First-principles data

CaZnPCl (space group P63mc) was studied in r2SCAN+rVV10, where its maximum thickness-mode coupling k_t² for longitudinal bulk acoustic waves equals 6.1 %, its piezoelectric charge coefficient d_33 along the direction of its maximum equals 8.2 pC/N, its largest e_33 over all crystal orientations equals 0.68 C m⁻², its maximum longitudinal piezoelectric voltage coefficient equals 82.3 mV m/N, its d_h equals 10.2 pC/N and its maximum shear-mode piezoelectric charge coefficient equals 5.1 pC/N.

Li8GeO6 (space group #185) was studied in r2SCAN meta-GGA, where its maximum thickness-mode coupling k_t² for longitudinal bulk acoustic waves equals 0.3 %, its piezoelectric charge coefficient d_33 along the direction of its maximum equals 1.0 pC/N, its largest e_33 over all crystal orientations equals 0.17 C m⁻², its largest thin-film transverse piezoelectric coefficient e31,f equals 0.05 C m⁻², its maximum longitudinal piezoelectric voltage coefficient equals 16.2 mV m/N and its (e31,f²/ε)_max equals 0.0 GPa.

ordered Sc0.5Ga0.5N (space group #26) was studied in r2SCAN+rVV10, where its maximum thickness-mode coupling k_t² for longitudinal bulk acoustic waves equals 21.3 %, its piezoelectric charge coefficient d_33 along the direction of its maximum equals 37.0 pC/N, its largest e_33 over all crystal orientations equals 2.43 C m⁻², its maximum longitudinal piezoelectric voltage coefficient equals 156.6 mV m/N, its d_h equals 9.8 pC/N and its maximum shear-mode piezoelectric charge coefficient equals 43.6 pC/N.

Within r2SCAN meta-GGA, ordered Hf0.5Zr0.5O2 (space group #18) is found to have a maximum thickness-mode coupling k_t² for longitudinal bulk acoustic waves of 0.1 %, a piezoelectric charge coefficient d_33 along the direction of its maximum of 1.5 pC/N, a largest e_33 over all crystal orientations of 0.21 C m⁻², a largest thin-film transverse piezoelectric coefficient e31,f of 0.23 C m⁻², a maximum longitudinal piezoelectric voltage coefficient of 6.9 mV m/N and a (e31,f²/ε)_max of 0.2 GPa.